DFT results

compound & symmetry & case & functional & mean distance from Ni to its 16 nearest neighbours [Å] \\
\hline
TiNiCo$_{2}$Si$_{2}$ (titanium nickel cobalt silicide) & Pmc2$_{1}$ & 1/1 superlattice & GGA-PBEsol & 2.772 \\